First-principles data

Crystal  Symmetry  Case  Method  Remark  Result  lab value
RuNO2F6  Cmmm  at 3 GPa  HSE06+D3(BJ)  -  volume 11.9 Å³/atom  -
Al₃Ga₂PAs₄  Imm2  -  LDA  doubtful: it includes the strain energy of another functional's geometry  heat of formation -0.42 eV atom⁻¹  -
MnAl  Pm-3m  under biaxial strain of +1.6% in the (110) plane  MACE-MPA-0 (machine-learned potential)  -  volume 13.4 Å³/atom  -
Sn₄BN₃  Pm-3m  -  PET-OMAD-S (machine-learned potential)  -  aggregate compressional wave velocity VP 5.981 km s⁻¹; polycrystalline shear wave velocity 3.394 km s⁻¹; Debye temperature from elastic constants 469.6 K  -
LiTiPtGa  F-43m  -  MS2  -  theoretical band gap 1.30 eV  -
BSi₂As  I-42d  -  SevenNet-0 (machine-learned potential)  -  lowest optical phonon frequency at Γ (imaginary shown as negative) 78.94 cm^-1  -
Ca₂LaNbO₆  R3  under biaxial strain of +2% in the (0001) plane  r²SCAN  without LO-TO splitting  highest optical phonon frequency at Γ 710 cm^-1  -
TaNbCu₃Al₃  P4mm  -  r²SCAN  -  lowest optical phonon frequency at Γ (imaginary shown as negative) 113.4 cm^-1  -
CaHfSe₃  P-1  -  PET-MAD-S 1.6 (machine-learned potential)  without LO-TO splitting  highest optical phonon frequency at Γ 226 cm^-1  -
Sc4BiSb3Te4  I4mm  -  r²SCAN  -  DOS within ~0.4 eV of EF 0.471 states/eV per atom  -
ordered Si₀.₅Sn₀.₂₅Ge₀.₂₅  Cc  uniaxial [001] strain of +1%  GFN1-xTB (tight binding)  without LO-TO splitting  highest optical phonon frequency at Γ 470 cm^-1  -
YCo₃B₂  P6/mmm  pressure: 10 GPa  HSE06  -  theoretical band gap 0.00 eV  YCo3B2 (P6/mmm) at ambient pressure: band gap = 0 eV (a metal, no gap)
BiSbOS2  Ima2  -  vdW-DF3-opt1  -  theoretical band gap 1.00 eV  -
Fr₂Rb₆TeSe₃  Fmm2  -  PET-MAD-S 1.6 (machine-learned potential)  -  bulk elastic modulus 14 GPa  -
matlockite-type BaFCl  -  -  vdW-DF-cx  -  lowest optical phonon frequency at Γ (imaginary shown as negative) 81.15 cm^-1  -
S  C222₁  -  r2SCAN+D3(BJ)  without LO-TO splitting  highest optical phonon frequency at Γ 540 cm^-1  S (orthorhombic (rhombic), Fddd): highest zone-centre phonon = 477 cm⁻¹ (100 K, Raman-active Ag internal mode, Raman scattering)